Simulation summary

Q: What does ωB97X-D3(BJ) give for the complex formed between Hf(CH3O)4 and NH2 prior to the gas-phase abstraction yielding Hf(CH3O)3(HCHO) and NH3 (doublet state)?
A: The distance between the C and H atoms whose bond is broken in the reaction is 1.11 Å, the Mayer bond order for the carbon–hydrogen bond that undergoes cleavage in the reaction is 0.97, the r_N–H (bond formed during the reaction) is 4.27 Å and the Mayer bond index of the N-H bond that the reaction creates is 0.00.

Q: What does HISS give for H interstitial near the Al2O3–Si(001) interface (0.5 Å into the amorphous Al2O3 from interface 1, the upper (001) face of Si against Al2O3, bonded to 1 O at charge +1, bonded to 1 Al at charge -1, Fermi level at the VBM of Si, against H2 molecules) (remark: one site in one model; its rebonding leaves an atom further out short of a bond; not checked against measurements)?
A: The E^f (q = 0) is 0.66 eV.

Task: estimate the transition-state theory on PBEsol with r²SCAN+rVV10's prefactor result for a single Ti adatom at a B step (with a triangular microfacet) of Mg(0001) (remark: the same calculation in r2SCAN+rVV10 missed its lab check on barriers; the adatom is metastable, as it's lower once it enters or rearranges the surface).
Answer: per-path rate constant for hopping along the foot of the step at 25 °C 4.5e+10 s⁻¹ and per-path rate constant for hopping along the foot of the step at 100 °C 1e+11 s⁻¹

Task: estimate the BEEF-vdW on rescaled rev-vdW-DF2 geometries result for Zn in place of one Si atom in the top plane of the Ni/Si-terminated NiSi(010) surface (axes b < a < c) (remark: the same calculation in rev-vdW-DF2 missed its lab check on pure metals).
Answer: Zn-for-Si substitution energy vs. solid zinc and silicon 0.03 eV and energy of segregation from the corresponding site 5.0 Å deep to this site (negative if favorable) -0.64 eV

Task: estimate the ωB97X-D3(BJ) result for the transition state of the gas-phase ligand exchange CrO2Cl2 + Al(N(CH3)2)3 → CrO2(N(CH3)2)Cl + Al(N(CH3)2)2Cl (singlet reaction channel).
Answer: r(Cr–Cl) for the bond being broken 2.13 Å, Mayer bond order of the scissile chromium–chlorine bond 0.98, r(Al–N) for the bond being broken 1.79 Å, Mayer bond order of the scissile aluminum–nitrogen bond 1.06, Cr···N separation in the nascent bond 3.40 Å and MBO of the forming Cr–N bond 0.05

Task: estimate the HSE06 on r²SCAN+rVV10 geometries result for a slab model of the tetragonal HfO2 (001) surface (P42/nmc, free-standing, 6 cation layers) (H2O adsorbed on both surfaces at 4 per 25 Å² each, indexed to lattice parameters 3.6, 3.6 and 5.2 Å) (remark: not checked against measurements; the bare film is only metastable; it may have no barrier to the lower form; some molecules are loosely bound and turn easily; sensitive to the arrangement of H; only metastable).
Answer: shift in bulk-based ionization potential from the bare-slab value (averaged over both surfaces) -0.76 eV

Task: estimate the PBEsol on r²SCAN geometries result for vacancy-assisted Sn migration in hexagonal TaB2 (#191) (substituting for Ta, as a complex with a vacant Ta site) (remark: the same calculation in r2SCAN missed its lab check).
Answer: activation energy for diffusion with a frozen-in vacancy concentration 4.98 eV

Task: estimate the PBEsol result for H replacing As (H_As) in ZB InAs (neutral charge state, relaxed off-site H, interstitial-vacancy-like configuration) (remark: from a small supercell, whose images affect the defect strongly).
Answer: d(H–In) for the 2 closest In neighboring H or its starting site 2.04 Å and distance r(H–In) to the 3rd–4th nearest In (counting atoms neighbouring H or its initial position) 3.30 Å

Task: estimate the r²SCAN ΔSCF on r²SCAN+rVV10 geometries result for a W atom (in F5W; bonded to 5 F, and to O of the surface) of the adsorbed product of the step WF6 → WF5* + F* on bare wurtzite ZnO(10-10) (coverage 0.75 per nm²) (remark: not checked against measurements; the product may have lower forms; less sure, as electrons probably drifted into a level that the hole pulls down; less sure for a transition metal in a compound).
Answer: ΔE_B(W 4f7/2) relative to W bound to 6 F in WF6(g) -4.05 eV and final-state effect on the W 4f7/2 core-electron binding energy shift from W bonded to 6 F in gaseous WF6 -2.82 eV

Q: What does rev-vdW-DF2 give for the sublimation 1/2 Er2(OtBu)2(C5H5)4(s) → ErC14H19O(g) (crystalline molecular solid, P21/c symmetry, primitive-cell Z = 2) (remark: this method missed its lab check on differences between like compounds; this functional's sublimation energies depend on the pseudopotentials)?
A: The sublimation energy at 0 K without ZPE is 186.2 kJ mol⁻¹ and the latent heat of sublimation at 298 K is 176.8 kJ mol⁻¹.

Q: What does PBEsol on r²SCAN geometries give for an extra Sb atom in amorphous SiBCN with 8% H (charge +2, Fermi level at mid-gap, mean over cells' lowest sites) (remark: not checked against measurements; the glass is a bond-switching model; the guest binds to a flaw of the glass in some cells; charge or spin leaves the guest in some cells; the glass settled further in some cells; this method may prefer other sites)?
A: The solution energy referenced to bulk Sb is 2.52 eV and the solution energy relative to an isolated Sb atom is -0.58 eV.

Q: What does r2SCAN give for a Ga atom (neighbours O at 1.82, 1.83 and 1.85 Å; nearest metal Zn at 2.68 Å; 2.71 Å from the defect) at an O vacancy holding one H (charge 0; as H on metal; the missing O was bonded to 1 Ga and 2 Zn; nearest metals Zn at 1.8 Å, Zn at 2.1 Å, Zn at 2.7 Å, Ga at 2.7 Å and Zn at 2.8 Å) in amorphous Ga-Zn-O with Ga:Zn = 1:5 (remark: a learned potential made the glass; this form is never the stable one in HSE06)?
A: The s-orbital spin population in the atom's PAW sphere is 0.042 electrons, the n_p↑ − n_p↓ within the atomic PAW sphere is 0.063 electrons and the spin-up minus spin-down d occupation in the atom's PAW sphere is 0.023 electrons.

Task: estimate the PBEsol ΔSCF on r²SCAN+rVV10 geometries result for an F atom (bonded to Si; one of 2 alike) of intact adsorbed SiF2 on SiO2(101) (α-cristobalite, OSiMe3: 2.4 nm⁻², OH: 2.4 nm⁻²) (adsorption density 0.61 nm⁻²) (remark: its lab check passed, but had no case like this; one of several forms of this termination; at best metastable, as a reacted form is lower).
Answer: F 1s binding energy (referenced to the vacuum level of the adsorbate-free surface, calibrated to one measured line) 690.59 eV

Q: What does r²SCAN+rVV10 give for diamond(111), with one H on each top C atom, after adsorbing 18.3 O per nm² (cell area 0.88 nm²)?
A: The number of cleaved back bonds in the supercell is 0.

Task: estimate the r²SCAN+rVV10 on rev-vdW-DF2 geometries result for an ordered monolayer of the thiol C12H10S (R-SH → RS* + H*, R = biphenyl-4-yl, H* on a surface anion) on bare rutile TiO2(110) (5.23 molecules per nm², 2 per cell) (remark: not checked against measurements; sensitive to the slab's thickness; not every molecule is bonded to the surface; protons moved, so the layer isn't quite the equation's product).
Answer: SAM formation energy per molecule vs the unfunctionalized surface and gas-phase precursor (negative if exothermic) -1.16 eV

Q: What does harmonic transition-state theory on rev-vdW-DF2 give for Ni(CH2CHCH2)2(ads) → Ni(CH2CHCH2)(CH2CHCH)(ads) + H(ads) on NiSi2(111) (Si termination, Ni precoverage 15.6 nm⁻²) (A = 1.15 nm²) (remark: this method missed its lab check on clean surfaces' barriers; the barrier may be too low, as DFT didn't follow the whole path; may be too fast, as any rise to the separated fragments isn't counted)?
A: The reactive sticking coefficient at 300 °C (log10) is 0.0.

Task: estimate the ωB97X-D3(BJ) result for gaseous Ru(OH)(SH)F4 (remark: spin-contaminated).
Answer: electric dipole moment 3.74 D

Task: estimate the BEEF-vdW + harmonic transition-state theory on rescaled rev-vdW-DF2 geometries and vibrations result for S migration (inward) at ScSi(010) (Sc termination) (axes c < a < b, 1.7 S atoms/nm², from the most stable surface site to the most stable site within 2.15 Å below the surface) (remark: not checked against measurements; run without spin, though it may be magnetic; a whole plane shifted sideways, so it may depend on the slab's size; a lower route may have been missed; the saddle leads to a state with a displaced host atom).
Answer: log₁₀(k/s⁻¹) at 200 °C -31.1, log₁₀(k/s⁻¹) at 300 °C -23.6 and log₁₀(k/s⁻¹) at 400 °C -18.3

Task: estimate the RPBE//rev-vdW-DF2 result for CH3CH(CH3)CH3 adsorbate on Al/Cu-terminated θ-phase CuAl2(101) (remark: the same calculation in rev-vdW-DF2 missed its lab check).
Answer: ΔE_ads (negative for stable adsorption) 0.17 eV and ΔE_f [CH4(g)/H2(g) reference] 2.53 eV

Q: What does HSE06 give for substitutional Sc on the S site in freestanding 2H-WS2 monolayer (remark: the spin is unsure; such sites, shapes and spins missed their lab check)?
A: The net spin polarization N_↑ − N_↓ in the +1 charge state is 0.0 Bohr magnetons.

Task: estimate the HSE06 result for Cr on Al's site in wurtzite AlN (P63mc) (charge -2, spin 5/2, about C3v symmetry, nucleus: N with 4 Al at 1.88 to 1.90 Å, 3.22 Å from the atom with the most spin).
Answer: ¹⁴N isotropic hyperfine coupling constant 1.84 MHz, dipolar hyperfine coupling T of ¹⁴N (A∥ = A_iso + 2T) 0.26 MHz, quadrupolar coupling constant C_Q for nitrogen-14 -0.14 MHz, asymmetry parameter of the electric-field-gradient (EFG) tensor 0.00, atomic spin population (Voronoi partitioning) 0.021 electrons and s-orbital spin population in the atom's PAW sphere 0.003 electrons

Q: What does HSE06 on r²SCAN geometries give for Pb-substituted 3C-SiC (F-43m) at a doping level of 3.0×10²¹ atoms/cm³ (6.25% of C lattice positions) (periodic charge-neutral doping, pristine r2SCAN lattice constants, SOC not included) (remark: not checked against measurements; the doped cell is a semimetal; the valence band edge is ill-defined)?
A: The theoretical Pb p gap-level centroid, E − E_VBM is 0.91 eV, the theoretical lead p gap-level bottom, from the VBM is 0.86 eV, the theoretical upper edge of the Pb p gap level relative to the VBM is 0.96 eV, the occupancy of the Pb p level in the band gap is 100 % and the Pb-projected weight of the Pb p-derived gap state is 33 %.

Task: estimate the ωB97M-V//ωB97X-D3(BJ) result for gaseous TaCl3(NiPr2) (name: trichloro(diisopropylamido)tantalum) (remark: not checked against measurements).
Answer: adiabatic ionization potential 6.28 eV

Q: What does r2SCAN give for the vacancy–Ca complex (V_O–Ca_La) in rhombohedral AlLaO3 (#167) (ground-state configuration in each charge state) (remark: rough, as the host's stress is far from linear; not checked against measurements)?
A: The lowest eigenvalue of the elastic dipole tensor in charge state +1, with the Fermi level at the VBM (positive for lattice expansion) is -6.1 eV, the middle principal elastic dipole moment at charge +1, Fermi level at VBM (sign convention: positive expands the crystal) is -2.6 eV and the elastic dipole tensor, max. principal value (q = +1, E_F at VBM, > 0 for expansion) is -2.1 eV.

Q: What does r2SCAN give for an added Bi atom in a-SiN:H (H content 20 at.%) (E_F at midgap) (remark: not checked against measurements; the glass is a bond-switching model; no lower charge was tried)?
A: The preferred charge state is 0.00 e.

Q: What does HSE06 give for Os replacing In (Os_In) in cubic In2O3 (In site with O coordination number 6 and average bond distance 2.19 Å, supercell moment 2 μB for charge +3, 3 μB for charge +2, metastable atomic arrangement for charge +2)?
A: The (+3/+2) charge transition level above the VBM is 0.99 eV and the (+3/+2) charge transition level below the CBM is 1.61 eV.

Task: estimate the LDA result for zinc blende Al0.75Sc0.25N co-doped with 8.33% Ca and 8.33% Hf on the cation sites (fully relaxed Al28Sc12Hf4Ca4N48 supercell, one special quasi-random structure) (remark: not checked against measurements).
Answer: ΔE vs. wurtzite (B4) 123.1 meV per formula unit

Task: estimate the harmonic transition-state theory on optB88-vdW//rev-vdW-DF2 result for the reaction Ir(EtCp)(CO)2* + O* → Ir(CO)2* + cyclo[C(CH2CH3)(O)CHCHCHCH]* on Ir(111) (remark: the same calculation in rev-vdW-DF2 missed its lab check on barriers; an adsorbate's ring lies on the surface, and has nearly left its metal; the saddle is only one stage's, and another may be higher; a lower path, on which other bonds change too, may exist; a much lower path may exist; DFT didn't follow the whole path).
Answer: log10 of the forward rate constant in s⁻¹ at 200 °C, per site at unit coverages -3.2, log10 of the forward rate constant in s⁻¹ at 300 °C, per site at unit coverages -0.4 and log10 of the forward rate constant in s⁻¹ at 400 °C, per site at unit coverages 1.7

Q: What does LAK on r²SCAN geometries give for a Ga atom (with a share of the trapped electrons; neighbours O at 1.88, 1.95 and 1.98 Å; nearest metal Ga at 2.52 Å; 1.64 Å from the defect) at an O vacancy holding one H (charge -1; as H on metal; the missing O was bonded to 2 Ga and 1 Zn; nearest metals Ga at 1.5 Å, Ga at 1.6 Å, Zn at 2.0 Å, Ga at 3.5 Å and Zn at 3.5 Å) in amorphous phase of In-Ga-Zn-O with 1:3:2 cation stoichiometry (remark: such values missed their lab check; a learned potential made the glass; metals trap two of the electrons, and in HSE06 such forms are almost never as stable as charge +1)?
A: The C_Q (e²qQ/h) of ⁷¹Ga is -28.7 MHz and the EFG tensor asymmetry is 0.61.

Q: What does r²SCAN+rVV10 give for wurtzite AlN with Ca on 8.33% of the cation sites and Hf on 8.33% of the cation sites ((0001) film at 0% biaxial strain, one quasi-random Al40Ca4Hf4N48 cell, uniform polarization reversal through the layered hexagonal structure)?
A: The mean anion displacement relative to the cations is 1.144 Å and the Z* of an anion averaged over its travel is -3.00 e.

Task: estimate the HSE06 result for Y replacing Zr (Y_Zr) in ordered Hf0.5Zr0.5O2 (#7) (polar orthorhombic phase, Hf and Zr in alternate (001) planes, charge +1, spin 1, about C1 symmetry, nucleus: O with 2 Hf at 2.08 to 2.13 Å, 1 Zr at 2.20 Å and 1 Y at 3.04 Å, 4.61 Å from the atom with the most spin) (remark: a lower, rearranged state exists).
Answer: N_p↑ − N_p↓ in the atom's PAW sphere 0.041 electrons

Task: estimate the RPBE//rev-vdW-DF2 result for the reaction Hf(N(CH3)2)4(NH)* → Hf(N(CH3)2)3(NH)* + N(CH3)2* on Hf/N-terminated HfN(100).
Answer: activation barrier relative to the adsorbed reactant 0.46 eV